r²SCAN+rVV10 run on bare m-ZrO2(-111) surface, surface Zr atom (bonded to 6 O, and to N of the adsorbate; 1.3 Å below the adsorbate-free surface's top heavy atom) beside intact adsorbed SiH2(NEt2)2, coverage 0.75 × 10¹⁴ cm⁻² finished: shortest Zr–O bond length = 2.03 angstrom, Zr-O bond length (max) = 2.32 angstrom, substrate–adsorbate bond distance d(Zr–N) = 2.50 angstrom
ωB97M-V/SMD//B3LYP-D4 run on first transition state (TS1) for breaking the Si-N bond of the Si3N4 model cluster Si(OH)3-NHSi(OH)3 with H2F3⁻(aq), 3 further explicit waters, etchant at 1 mol/L, associative path; at this point: Si-F forms and H transfer finished: Si-N Wiberg bond order (bond to the leaving group) = 0.56, intrinsic atomic orbital partial charge on the central silicon atom = 1.90 e, charge of the departing N atom in the intrinsic atomic orbital basis = -0.99 e, Wiberg bond index (WBI) for the incipient Si–F bond = 0.16
RPBE//rev-vdW-DF2 run on bond cleavage in CH3CH2OH* yielding CH3CHOH* and H* on the (111) facet of Rh after preadsorption of 1.9 C5H4Et per nm², 1.57 nm² surface supercell (remark: the reactant is unbound in this method, so this means little) finished: energy barrier for the surface reaction from the adsorbed initial state = 0.73 eV
ωB97M-V/SMD//B3LYP-D4 with no outer waters run on [Co(C5H7NO4)(H2O)3] species in an aqueous medium, octahedral, quartet, ligand bound by 1 amine N and 2 carboxyl O; ligand, in any protonation state: L-glutamate finished: minimum Wiberg bond order between Co and a carboxyl O of the ligand = 0.19, highest Co–O(carboxyl) Wiberg bond order = 0.20, Co–N(amine) Wiberg bond index = 0.21, Co–Ow Wiberg bond index (min) = 0.13, highest Wiberg bond index (WBI) between Co and a coordinated water molecule = 0.14
ωB97X-D3(BJ) run on transition structure for the gas-phase insertion reaction between WF6 and SiHCl to give W(SiHClF)F5, via the spin-singlet route finished: imaginary frequency magnitude = 190 cm^-1, Hirshfeld fragment charge (first reactant) = 0.08 e
r²SCAN+rVV10 run on H/Si(001)-(2×1), band of the Si-H stretch of SiH bonded to three Si (one mode per cell) at the reacting site before the step H* + H* → H2(g) (at neighbouring atoms of two dimers in one row (Si-H and Sn-H)), 2.4 nm² supercell finished: avg. bond length (stretching bonds) = 1.493 angstrom, Cartesian spring constant between the bonded atoms along the internuclear axis = 16.1 eV/Å²
HSE06 (relaxed in HSE06) run on interstitial O2 in amorphous In-Zn-O (In:Zn = 1:1), at a site beside a void where it rests at charge 0 as a triplet O2 molecule, with O bonded to Zn at 2.30 Å, In at 2.46 Å, and O bonded to Zn at 2.47 Å (remark: a learned potential made the glass; not checked against measurements, and a related check on crystals missed; one site in one model; includes a lasting rearrangement of the glass) finished: (-1/-2) double acceptor level below the conduction band = 0.84 eV
r2SCAN meta-GGA run on polar orthorhombic (Pca21) Hf0.5Zr0.5O2 with Sr on 3.12% of the cation sites and compensating vacancies on 1.56% of the O sites, on a (001) polar-phase template at -2% epitaxial strain, in its own energetically favored orientation, one Zr16Hf15SrO63 quasirandom configuration (remark: not checked against measurements) finished: energy relative to the polar orthorhombic Pca2_1 film = -22.9 meV per formula unit
rev-vdW-DF2 run on amorphous InGaZnO4 with 6.9 OH per nm², band of the O-H stretch of OH bonded to two Zn (one mode per cell) at the reacting site before the step O-H* + SiH3(NiPr2) → O-SiH3* + HNiPr2, 1.2 nm² cell (remark: one small patch, and a learned potential made the glass) finished: avg. bond length (stretching bonds) = 0.982 angstrom
ωB97M-V/SMD//B3LYP-D4 with no outer waters run on association of [WO3(OH)]⁻ with C2H5NO2 in aqueous solution, yielding [WO2(C2H4NO2)(OH)2]⁻, ligand, in any protonation state: acetohydroxamate (remark: not checked against measurements, and ωB97M-V/SMD's mean absolute error on binding constants is 9.3 log units) finished: common logarithm of the reaction equilibrium constant at 25 °C = 3.5, standard Gibbs free energy change for the reaction at 25 °C = -19.8 kJ/mol
ωB97X-D3(BJ) run on gas-phase ligand exchange Pt(acac)2 + SiH(CH3)3 → PtH(acac) + Si(CH3)3(OC(CH3)(CHC(CH3)(O))), acac: acetylacetonate finished: d(Si–O) of the new bond in the second product = 1.68 angstrom, Mayer's bond order for the new silicon-oxygen bond in the second-listed product = 1.01, q(Si) (Hirshfeld, second product) = 0.45 e
r2SCAN meta-GGA run on α-quartz GeO2 (P3121), interstitial Pd, in the lowest form on its migration path (remark: a rival form or path lies close; not checked against measurements) finished: Ω_rel for q = +2 with EF at the valence-band maximum = 7.1 Å³, relaxation volume in charge state +2 with the Fermi level at the conduction band minimum = 20.4 Å³